At the DFT (PBE) level, a Ni_{Co} center in YCoGa5 in P4/mmm, No. 123 (site fraction 1/4) shows a substitutional energy of -0.06 eV.
According to DFT-LDA, a Ga_{Ge} center (site 6 of 7) in ordered Sn0.125Ge0.875 in R3m, No. 160 (site fraction 1/28) (remark: doubtful: it includes the strain energy of another functional's geometry) has a substitutional energy of -0.03 eV.
At the DFT-LDA level, a Pb_{Al} center (site 2 of 3) in ordered Ga0.5Al1.5O3 in R3, No. 146 (site fraction 1/12) (remark: doubtful: it includes the strain energy of another functional's geometry) shows a substitutional energy of 8.77 eV.
At the rev-vdW-DF2 level, a Hf_{Y} center (site 1 of 2) in Y2Ni2SiTe in R3m, No. 160 (site fraction 1/8) shows a substitutional energy of 0.47 eV.
According to PET-OMat-S (machine-learned potential), a Mo_{Ta} center in YTaW4 in F-43m, No. 216 (site fraction 1/4) has a substitutional energy of 0.92 eV.
According to DFT-LDA, Sn substituting for As (next to 3 Ga and 1 In) in InGa2Al2As5 in Cm (1 in 15) (remark: doubtful: it includes the strain energy of another functional's geometry) has a substitutional energy of 1.23 eV.
According to DFT (PBE), a C_{As} center in ordered In0.5Al0.5P0.5As0.5 in P3m1, No. 156 (site fraction 1/9) has a substitutional energy of 2.18 eV.
According to DFT (PBE), a Sb_{Zr} center in ordered Hf0.25Ti0.25Zr0.5O2 in C222, No. 21 (site fraction 1/6) (remark: doubtful: it includes the strain energy of another functional's geometry) has a substitutional energy of 8.43 eV.
At the DFT (PBEsol) level, a Sb_{Mg} center in spinel MgRh2O4 (site fraction 1/4) shows a substitutional energy of 4.93 eV.
According to PBE+D3, a Cd_{Al} center in In2Ga3AlN6 in P3m1, No. 156 (site fraction 1/4) (remark: doubtful: it includes the strain energy of another functional's geometry) has a substitutional energy of 4.58 eV.
At the revPBE+D3(BJ) level, an In_{Cd} center in Cu2CdSiSe4 in I-4, No. 82 (site fraction 1/4) (remark: doubtful: it includes the strain energy of another functional's geometry) shows a substitutional energy of 1.08 eV.
At the MACE-MPA-0 (machine-learned potential) level, a vanadium dopant on a Cr site in Cr3Ga in Pm-3n, No. 223 (site fraction 1/24) shows a substitutional energy of -0.35 eV.
According to WC, O substituting for N (site 2 of 4) in Si2GeN4 in P21/m (1 in 16) (remark: doubtful: it includes the strain energy of another functional's geometry) has a substitutional energy of 0.64 eV.
According to r2SCAN meta-GGA, a Ga_{Ge} center (next to 6 Co and 3 Ti) in Ti3Co3Ge2Si in P3, No. 143 (site fraction 1/6) has a substitutional energy of 0.41 eV.
At the DFT (PBEsol) level, a N_{O} center (3-fold site) in LaSc2RuO6 in R3, No. 146 (site fraction 1/24) shows a substitutional energy of 3.25 eV.
According to DFT (PBEsol), a Ge_{Ga} center (site 3 of 3) in ordered Ga0.6Al0.4As0.8Sb0.2 in Cm, No. 8 (site fraction 1/9) (remark: doubtful) has a substitutional energy of 1.05 eV.
According to DFT-LDA, an As_{Se} center (site 3 of 4) in a sheet of Ta3CrSe8 (site fraction 1/24) (remark: doubtful) has a substitutional energy of 1.09 eV.
At the vdW-DF-cx level, Lu substituting for Ca in Ca2SiCO6 in R32 (1 in 8) (remark: doubtful: it includes the strain energy of another functional's geometry) shows a substitutional energy of 1.08 eV.
According to SevenNet-l3i5 (machine-learned potential), an O_{N} center in Ti3CN2 in P-3m1, No. 164 (site fraction 1/8) has a substitutional energy of -1.53 eV.
At the PET-OMat-S (machine-learned potential) level, a Ga_{Co} center (4-fold site) in Co3S4 in I41/amd, No. 141 (site fraction 1/12) shows a substitutional energy of -0.14 eV.
At the PET-MAD-S 1.6 (machine-learned potential) level, Hf substituting for Ta in Ta2Nb3N5 in P-6m2 (1 in 8) shows a substitutional energy of -0.74 eV.
According to DFT (PBE), Mn substituting for Fe in FePd in R-3m (1 in 16) has a substitutional energy of 0.00 eV.
At the rev-vdW-DF2 level, a Bi_{Hf} center in HfTaTe4 in P-3m1, No. 164 (site fraction 1/4) shows a substitutional energy of 3.46 eV.
According to r2SCAN meta-GGA, a Pb_{Sc} center in ScB3O6 in C2, No. 5 (site fraction 1/4) has a substitutional energy of 7.62 eV.